Calculated properties

PbSnSeTe in SnS-type monolayer form, Sn and Se up, Pb and Te down, homogeneous ferroelectric switching, lattice constants fixed, s the path length over all atoms by r2SCAN+rVV10 (remark: not checked against measurements) → E_rel at s = 0.9 Å (reference: s = 0) 33.5 meV per 4-atom cell, E_rel at s = 1.01 Å (reference: s = 0) 10.9 meV per 4-atom cell, E_rel at s = 1.13 Å (reference: s = 0) 0.0 meV per 4-atom cell